Simulation summary

wurtzite AlN co-doped with Zn (8.33% of cation sites) and Zr (8.33% of cation sites), (0001) film at -3% biaxial strain, one quasi-random Al40Zn4Zr4N48 cell; r2SCAN+rVV10 (remark: the same calculation in HSE06 missed its lab check); computed bandgap energy (counting any defect levels): 2.68 eV
interstitial O in amorphous In-Zn oxide (In:Zn = 1:3), at a site where it rests at charge 0 as a peroxide ion, with O bonded to Zn at 1.94 Å, Zn at 2.09 Å, In at 2.42 Å, and O bonded to Zn at 2.01 Å, In at 2.16 Å, Zn at 2.50 Å, Fermi level at the conduction band minimum, against ½O2; r²SCAN (remark: a learned potential made the glass; not checked against measurements, and a related check on crystals missed; one site in one model); defect formation energy, q = 0: 0.71 eV; defect formation energy, q = -2: 0.23 eV
amorphous SiO2 with 4.1 OH per nm², C atom (in a molecule with no bond to the surface; bonded to 3 H and C) of intact adsorbed acetic acid, coverage 0.69 per nm²; PBEsol ΔSCF on r2SCAN+rVV10 geometries (remark: its lab check passed, but had no case like this; one small patch, and a learned potential made the glass; the surface is metastable, as it has a lower form); C 1s BE (vs. E_vac of the adsorbate-free surface, one-point calibration to experiment): 291.09 eV
the gas-phase reaction SnCl2 + H2O → SnCl(OH) + HCl; ωB97M-V; magnitude of the imaginary vibrational frequency at the first-order saddle point: 97 cm⁻¹; internuclear distance of the partially broken O-H bond in the activated complex: 1.648 angstrom; internuclear distance of the partially broken Sn-Cl bond in the activated complex: 3.002 angstrom; TS Cl-H bond distance (bond being made): 1.345 angstrom; TS Sn-O bond distance (bond being made): 2.039 angstrom